DFT results

## rhombohedral zinc telluride (space group R-3m)
r2SCAN+D3(BJ) results
remark: doubtful: two programs disagree under rev-vdW-DF2
κL along the c axis at 300 K: 1.136 W/m·K
measured: ZnTe (cubic, F-43m): thermal conductivity = 0.18 W/(cm K) (300 K)

## GeSi4C5 (space group P3m1)
GGA-PBEsol results
remark: doubtful
κL along the c axis at 300 K: 112.8 W/m·K

## MgZn7S6Se2 (space group P3m1)
r²SCAN results
remark: doubtful
κL along the c axis at 300 K: 8.658 W/m·K

## Mg2Zn3Se4Te (space group R3m)
r²SCAN results
remark: doubtful
κL along the c axis at 300 K: 5.030 W/m·K

## tetragonal ordered Mg0.25Hg0.75S (space group P-4m2)
GGA-PBEsol results
remark: doubtful
κL along the c axis at 300 K: 0.940 W/m·K

## ZrCuSiAs-type LaZnAsO
GGA-PBEsol results
remark: doubtful: two programs disagree under PBEsol
κL along the c axis at 300 K: 3.335 W/m·K

## tetragonal Al3PAs2 (space group I-4m2), at 2 GPa
GGA-PBEsol results
remark: doubtful: two programs disagree under PBEsol
κL along the c axis at 300 K: 37.56 W/m·K

## tetragonal MgAg2SnS4 (space group P-42m)
r²SCAN results
remark: doubtful: two programs disagree under PBEsol
κL along the c axis at 300 K: 0.909 W/m·K
average κL at 300 K (isotopically pure): 1.253 W/m·K